Simulation summary

Sr4Bi3 (I-43d) / r2SCAN+rVV10 / enthalpy of formation -1.10 eV atom⁻¹
Y2InH2 (I4/mmm) / phonons alone in r2SCAN, at 300 K / r2SCAN electron mean free path at 300 K 9.5 nm
KTi2OTe2 (P4/mmm) / DFT (r2SCAN) / maximum local magnetic moment 0.72 μ_B / μ_0M_s 0.00 T / magnitude of the spin polarization at the Fermi level 0.0 % / energy advantage of parallel spin alignment over the best alternative arrangement -37.5 meV per magnetic atom
indium(III) selenide (P31m), temperature: 300 / Boltzmann equation in PET-MAD, on a structure that the potential relaxed and DFT didn't / relative weight of the Wigner coherence term in κ_lat at 300 K (BTE with an ML interatomic potential) 10 % / 4ph share of the total scattering rate of heat-carrying phonons at 300 K (phonon BTE with an ML potential) 22 % / mean free path above which phonons carry half of the heat at 300 K (Boltzmann transport, machine-learned potential) 27.7 nm
calcium ferrite-type strontium indate / DFT (r2SCAN) / mass density 6.81 g cm⁻³ / energy relative to the most stable decomposition products -65 meV atom⁻¹ / E_coh per atom 4.81 eV atom⁻¹
Li4SrN2 (I4_1/amd) / DFT (r2SCAN) / cell volume per atom 13.8 Å³/atom
TbFeC2 (Amm2) / DFT (r2SCAN) / cell volume per atom 12.5 Å³/atom
defect chalcopyrite zinc gallium telluride (I-4) / r2SCAN+rVV10 / mass density 5.64 g cm⁻³ / energy relative to the most stable decomposition products -18 meV atom⁻¹ / E_coh per atom 2.98 eV atom⁻¹ [measured: density = 5.67 g/cm³ (defect chalcopyrite, structure assignment uncertain)]
CoSc(BO3)2 (R32) / hybrid DFT (HSE06) / calculated min. direct gap 3.99 eV
dipotassium tungstate (C2/m) / DFT (r2SCAN) / total magnetic moment per atom 0.00 μB per atom
BaPbSe2 (R-3m) / r2SCAN+rVV10 / total magnetic moment per atom 0.00 μB per atom
CaAuHg (P-62m) / PET-OMAD, Reuss's bound at 300 K, on a structure that the potential relaxed and DFT didn't / bulk modulus in the Reuss approximation at 300 K computed with a machine-learned force field 42.7 GPa
MgRh2Cd (Fm-3m) / DFT (PBEsol) / cell volume per atom 15.4 Å³/atom
CaP4 (P2_1/c) / DFT (r2SCAN) / cell volume per atom 23.2 Å³/atom
CuSc(CN2)2 (R-3m) / r2SCAN+D4 / cell volume per atom 12.8 Å³/atom
ScCo3B2 (P6/mmm) / DFT (r2SCAN) / CIELAB chroma C*ab 6 / L* colour parameter 77 / color coordinate a* 2 / b* 6 / smallest eigenvalue of the plasma frequency tensor 1.92 eV / flat-surface solar absorptance 44 %
LiInSb (F-43m) / r2SCAN, for the best-conducting or the mean polarisation (remark: above a zero of ε1 at 0.99 eV that is too damped to count) / energy of the first plasmon for the polarisation of highest conductivity or averaged over polarisations 12.38 eV
sodium bromite (C2/c) / r2SCAN, of the electrons alone, at long wavelengths / RI 1.766 / Δn 0.340
BiSb3O6 (P-1) / hybrid DFT (HSE06) / calculated bandgap energy 2.90 eV
B1 zinc oxide / DFT (r2SCAN) / mass density 6.96 g cm⁻³ / E_coh per atom 3.69 eV atom⁻¹ [measured: density = 6.91 g/cm³ (rock salt); ZnO (P63mc): cohesive energy = 174 kcal/mol]
olivine-type Ca2GeS4 / r2SCAN+rVV10 with independent particles and HSE06's gap, at long wavelengths / Δn(ω→0) in the IPA 0.058 / n(0) (IPA) 2.11
In7GeIrO8 (F-43m) / DFT (r2SCAN) / proportion of heat-carrying phonon scattering due to four-phonon interactions in an r2SCAN BTE calculation at 300 K 11 %
strontium nickelate (P6_3mc) / r2SCAN+U / enthalpy of formation -1.85 eV atom⁻¹
MoO2Br2 (Cc) / optB86b-vdW / cell volume per atom 22.5 Å³/atom